Computed values

When Ca2AgInSe4 (space group I-42m) is calculated with SCAN (remark: doubtful: it includes the strain energy of another functional's geometry), the E_f is -1.20 eV atom⁻¹.

When HfZrTaWSi2 (space group Pmn21) is calculated with MACE-MPA-0 (machine-learned potential), the E_f is -0.69 eV atom⁻¹.

We ran r²SCAN+D3(BJ) on VMoNb₂S₈ (space group Pmm2) (remark: doubtful: it includes the strain energy of another functional's geometry) and found that its E_f is -1.16 eV atom⁻¹.

When BiTl₂LaSe₄ (space group P2/m) is calculated with HSE, the E_f is -1.05 eV atom⁻¹.

We ran vdW-DF-cx on Cu₄Rh₃ (space group I4/mmm) (remark: doubtful: it includes the strain energy of another functional's geometry) and found that its E_f is 0.06 eV atom⁻¹.

When Sc₅C (space group R-3m) is calculated with MACE-MPA-0 (machine-learned potential), the E_f is -0.22 eV atom⁻¹.

We ran SevenNet-l3i5 (machine-learned potential) on Ni3AuIn8 (space group Ibam) and found that its E_f is -0.15 eV atom⁻¹.

When Pb₄Sr₂Te₃Se₃ (space group C2/m) is calculated with vdW-DF3-opt2 (remark: doubtful: it includes the strain energy of another functional's geometry), the E_f is -0.94 eV atom⁻¹.

When Al₃Ni₂Pd (space group P4/mmm) is calculated with LDA (remark: doubtful: it includes the strain energy of another functional's geometry), the E_f is -0.76 eV atom⁻¹.

We ran GGA-PBEsol on V4Rh5 (space group I4/mmm) and found that its E_f is -0.33 eV atom⁻¹.

We ran r²SCAN+SOC on NbTiSi₄ (space group C2/m) (remark: doubtful: it includes the strain energy of another functional's geometry) and found that its E_f is -0.47 eV atom⁻¹.

When aluminum orthoniobate (AlNbO₄) (space group I4₁md) is calculated with LDA (remark: doubtful: it includes the strain energy of another functional's geometry), the E_f is -3.10 eV atom⁻¹.